DFT results

bare C54-TiSi2(001), O atom (bonded to 2 Si and Ti of the surface) of reacted W(CO)6 (split into C6O5W (on Si and Ti) and O (on Si and Ti)), coverage 0.64 per nm²
functional: PBEsol ΔSCF on r2SCAN+rVV10 geometries
remark: its lab check passed, but had no case like this; the thin slab distorts; the surface is metastable, as it has a lower form; other products may be lower
BE(O 1s) relative to the Fermi edge with single-line experimental calibration: 531.41 eV

interstitial O₂ in amorphous Ga-Zn-O (Ga:Zn = 5:1), mean over sites beside voids, Fermi level at the conduction band minimum, against O2 gas
functional: HISS
remark: a learned potential made the glass; not checked against measurements, and a related check on crystals missed; without dispersion
E_form, charge state 0: 1.08 eV
E_form, charge state -1: -0.49 eV
E_form, charge state -2: -1.76 eV